Simulation summary

* C1 Ge7 (P3m1): SCAN density of states within about 0.2 eV of the Fermi level 0.058 states/eV per atom
* Nb1 O6 Pb2 Zr1 (P4/mmm), -1.2% [100] uniaxial strain: PBE density of states within about 0.2 eV of the Fermi level 0.396 states/eV per atom
* Pb2CuWO6 (I4/m), +3% uniaxial strain along [001]: PBEsol density of states within about 0.2 eV of the Fermi level 0.131 states/eV per atom, spin polarisation near the Fermi level 46.24 %, largest spin moment on one atom 0.441 μB, energy relative to the unstrained cell 2.921 meV/atom, uniaxial stress, positive in tension 2.625 GPa
* Cu3 Ni3 Sn2 (Pm), -3% (001) biaxial strain: optB88-vdW density of states within about 0.2 eV of the Fermi level 0.484 states/eV per atom